formula & space group & system & functional & energy relative to the unstrained cell [meV/atom] & shear stress [GPa] \\
\hline
Sc3In2Al3N8 & C2/m & +1.12% shear strain between [100] and [010] & PET-OMat-S (machine-learned potential) & 0.653 & 1.750 \\